Computed values

orthorhombic V3CAs (space group Cmcm) | r2SCAN | ρ 6.65 g/cm³ | decomposition energy ΔEd (compound minus competing phases) 23 meV atom⁻¹ | cohesive energy 5.50 eV/atom | density of states at the Fermi level 0.66 per eV per atom
KHSe (space group R3m) | r²SCAN+rVV10 | cell volume per atom 24.9 Å3/atom
rhombohedral BiInBr6 (space group R-3) | r²SCAN+rVV10 | highest hole effective mass in any crystal direction 2.36 m_0 | energy separation to the next band at the valence band maximum 0.15 eV | minimum interband spacing to the next-higher band over near-edge electron states 1.30 eV | minimum energy spacing between the highest and second-highest valence bands near the band edge 0.02 eV | heavier-carrier mean m* 2.27 m_0 | mean effective mass ratio max(me*, mh*)/min(me*, mh*) 2.09
K5AuO2I2 (space group Pbam) | r2SCAN | ρ 4.03 g/cm³ | decomposition energy ΔEd (compound minus competing phases) -27 meV atom⁻¹ | cohesive energy 3.00 eV/atom
tetragonal Mg2Hf (space group I4/mmm) | r2SCAN | calculated VBM–CBM gap 0.00 eV
monoclinic Sr8Al12O21Te2 (space group Pm) | an independent-particle absorption spectrum (r²SCAN, shifted to HSE06's gap) | birefringence at 589 nm 0.062 | optical constant n at 589 nm 1.88 | calculated energy of the absorption threshold above the fundamental gap 0.00 eV
tetragonal Li2V8Au3H7 (space group I-4m2) | PBEsol | E_f -0.24 eV/atom
hexagonal Na3Nb3O6(BO3)2 (space group P-62m) | HSE06 | calculated VBM–CBM gap 3.44 eV
hexagonal Zr3AsSe3 (space group P63/m) | r2SCAN | magnetization M 0.00 μ_B/atom
cubic Ca3YTe4 (space group Pm-3m), wavelength: 633, thickness: 10 | r²SCAN, from the optical spectrum | ħω_p (Drude) 3.27 eV
monoclinic CaTaO2N (space group Cc) | r²SCAN+rVV10 | ρ 7.23 g/cm³ | decomposition energy ΔEd (compound minus competing phases) 9 meV atom⁻¹ | cohesive energy 6.93 eV/atom
Rh3InPb2 (space group P-6m2) | PBEsol | cell volume per atom 20.1 Å3/atom
tetragonal K3Cd4As4 (space group I4/mmm) | r2SCAN | transport spin polarisation Pt (negative for minority spin) 0.0 % | minimum directional plasma frequency 0.56 eV | highest Drude plasma frequency along any direction 1.92 eV | ρλ product 63.7 10⁻¹⁶ Ω m² | best-axis ρλ product 44.2 10⁻¹⁶ Ω m² | resistivity times electron mean free path along the axis where the product is largest 544.7 10⁻¹⁶ Ω m²
tetragonal KIr2Ge2 (space group I4/mmm), wavelength: 633, thickness: 10 | r²SCAN, for the best-conducting or the mean polarisation (remark: above a zero of ε1 at 1.38 eV that is too damped to count) | lowest plasmon energy (best-conducting or mean polarization) 13.80 eV
orthorhombic HfGeTe4 (space group Cmc21) | HSE06+D3 | calculated minimum direct energy gap 0.65 eV | ρ 7.76 g/cm³ | decomposition energy ΔEd (compound minus competing phases) -25 meV atom⁻¹ [expt.: density = 7.35 g/cm³ (orthorhombic, 113 K, X-ray density)]
orthorhombic Tl2TiO3 (space group Pnma) | r²SCAN+rVV10 | magnetization M 0.00 μ_B/atom